hydroxylated α-cristobalite SiO2(101) (single silanols, 4.9 OH/nm²), band of the bend of HfH bonded to four O (one mode per cell) at the reacting site after the step O-Hf(OMe)3* → O-HfH(OMe)2* + H2C=O (earlier: Hf(OMe)4 monomer binds at O-H and loses OMe as MeOH), 1.6 nm² cell by PBEsol (remark: not checked against measurements; another conformer than in r2SCAN+rVV10; the product may have lower forms; rough, from few k-points) -> sum of the two in-plane components of the infrared intensity per cell 54 km/mol